First-principles data

According to vdW-DF3-opt1, a neutral germanium vacancy (site 3 of 4) in CaGe₂ in P3̄m1 (36-atom cell, Ge-rich growth conditions) (remark: doubtful: it includes the strain energy of another functional's geometry) has a formation energy of 2.2 eV.
According to HSE06, a neutral Rh vacancy (site 4 of 4) in SrLa3Rh8 in R3m (36-atom cell, from the pure elements) (remark: doubtful: it includes the strain energy of another functional's geometry) has a formation energy of 2.1 eV.
According to HSE06, a neutral scandium-on-yttrium antisite (site 2 of 4) in Y₄ScSe₇ in Cm (36-atom cell, chemical potentials of the pure elements) (remark: doubtful: it includes the strain energy of another functional's geometry) has a formation energy of 0.6 eV.
At the PBEsol level, a neutral Te vacancy (site 5 of 5) in Cd2Zn4SeTe5 in P1 (24-atom cell, from the pure elements) shows a formation energy of 2.5 eV.
At the HSE06 level, a neutral germanium interstitial in Ge₃Si₂ in Imm2 (30-atom cell, Ge-rich growth conditions) (remark: doubtful: it includes the strain energy of another functional's geometry) shows a formation energy of 4.7 eV.
At the PBEsol level, a neutral phosphorus-on-gallium antisite (site 3 of 3) in In₃Ga₃P₂As₄ in P3m1 (48-atom cell, chemical potentials of the pure elements) (remark: doubtful) shows a formation energy of 1.8 eV.
According to r2SCAN, a neutral gold-on-vanadium antisite in VAu₃ in I4/mmm (32-atom cell, Au-rich growth conditions) has a formation energy of 0.0 eV.
According to PET-OMat-S (machine-learned potential), a neutral Ti vacancy (site 2 of 2) in HfTi4C5 in C2/m (30-atom cell, from the pure elements) has a formation energy of 8.5 eV.
At the SevenNet-l3i5 (machine-learned potential) level, a neutral barium-on-yttrium antisite in BaYZn₂Ge₂ in P6₃/mmc (36-atom cell, chemical potentials of the pure elements) shows a formation energy of 1.1 eV.
According to r2SCAN, a neutral nitrogen vacancy (site 2 of 4) in Ti₅NbC₂N₄ in P3m1 (48-atom cell, chemical potentials of the pure elements) has a formation energy of 2.1 eV.
At the r2SCAN level, a neutral boron vacancy in LaOs₂B₂ in Fddd (30-atom cell, chemical potentials of the pure elements) shows a formation energy of 3.5 eV.
According to HSE06, a neutral zinc-on-rhodium antisite in RhAg₃Zn₄ in P4/mmm (32-atom cell, chemical potentials of the pure elements) (remark: doubtful: it includes the strain energy of another functional's geometry) has a formation energy of 1.3 eV.